Calculations on an O atom (bonded to 1 In and 2 Ga at 1.83 to 2.20 Å) in low-density a-InGaZnO4 model with ρ = 5.53 g·cm⁻³ (defect-free, quenched sample 5) with HSE06 on r2SCAN geometries (remark: such values missed their lab check; a learned potential made the glass) yield a NQCC C_Q for ¹⁷O of 6.11 MHz.